At the GW (G0W0@r2SCAN) level, NaLiAg2HfS4 in P-42m (-1% biaxial strain in the (001) plane) shows a theoretical band-gap energy of 3.01 eV.

According to HISS+SOC, Zn6Au2CuNb3 in Cmmm, orthorhombic (-3.6% uniaxial strain along [010], other dimensions held) has a theoretical band-gap energy of 0.00 eV.

At the r2SCAN+rVV10 level, CuSr2O2Se in P4/mmm, tetragonal shows a theoretical band-gap energy of 0.00 eV.

At the MS-PBEl level, SnZnSe in P3m1, trigonal shows a density of states N(E) averaged over approximately EF ± 0.2 eV of 0.342 states/eV per atom and a Fermi-surface average of vF of 8.396 10⁵ m/s.

According to r2SCAN+rVV10, Cd2STe in R-3m (at 2 GPa) has a lowest ω_opt(Γ) (< 0 if imaginary) of 69.29 cm^-1.

According to optB88-vdW, CrFeB2 in Amm2 (remark: doubtful: it includes the strain energy of another functional's geometry) has a ΔEf of -0.41 eV per atom.

At the HSE06 level, AlSc2YO6 in R3, rhombohedral shows a theoretical band-gap energy of 6.12 eV.

According to BEEF-vdW, PbSnFe2 in Imm2, orthorhombic has a ΔEf of 0.22 eV per atom.

At the optB88-vdW+SOC level, RbIr2As2 in I4/mmm shows a density of states N(E) averaged over approximately EF ± 0.4 eV of 0.323 states/eV per atom.

According to HSE06, Zn4SeSPo2 in I-4, tetragonal has a V/N of 26.3 A^3/atom.

At the PBEsol level, TaVSi in Imma shows a ρ(300 K) of 39.9 micro-ohm cm.

At the PBEsol level, PtFeSrP2 in I-4m2, tetragonal shows a V/N of 17.3 A^3/atom.